According to r2SCAN+rVV10, the (10-10) Zr3O surface [R-3c] (4.8 Å film) (remark: doubtful: it includes the strain energy of another functional's geometry) has a surface energy of 2.1 J/m².

At the MACE-MPA-0 (machine-learned potential) level, the (001) Sc4O5 surface [I4/m] (8.6 Å film) shows a surface energy of 0.5 J/m².

According to BEEF-vdW, the (110) Fr3IrF6 surface [Fm-3m] (13.6 Å film) (remark: doubtful: it includes the strain energy of another functional's geometry) has a surface energy of 0.2 J/m².

According to LDA, the (001) surface of SrYSb [I4/mmm] (8.6 Å film) (remark: doubtful: it includes the strain energy of another functional's geometry) has a surface energy of 0.5 J/m².

At the PBEsol level, the (110) surface of V2Pt3 [I4/mmm] (7.6 Å film) shows a surface energy of 2.9 J/m².

At the LDA level, the (100) V7Si surface [I4/mmm] (4.2 Å film) (remark: doubtful: it includes the strain energy of another functional's geometry) shows a surface energy of 2.7 J/m².

According to LDA, the (11-20) CaAlSiH surface [P3m1] (10.3 Å film) (remark: doubtful: it includes the strain energy of another functional's geometry) has a surface energy of 1.1 J/m².

According to optPBE-vdW, the (010) Mg2CdZnO4 surface [Cm] (8.3 Å film) (remark: doubtful: it includes the strain energy of another functional's geometry) has a surface energy of 1.2 J/m².

According to BEEF-vdW, the (100) surface of Ir3Co [Imm2] (4.0 Å film) (remark: doubtful: it includes the strain energy of another functional's geometry) has a surface energy of 2.8 J/m².

At the LDA level, the (110) TiNb2Mo surface [Fm-3m] (4.5 Å film) (remark: doubtful: it includes the strain energy of another functional's geometry) shows a surface energy of 2.4 J/m².

At the HSEsol level, the (100) MnFeCoNi surface [I-4m2] (5.2 Å film) (remark: doubtful: it includes the strain energy of another functional's geometry) shows a surface energy of 1.2 J/m².

At the r2SCAN+SOC level, the (001) Zr3NbN3 surface [Cmcm] (11.5 Å film) (remark: doubtful: it includes the strain energy of another functional's geometry) shows a surface energy of 1.7 J/m².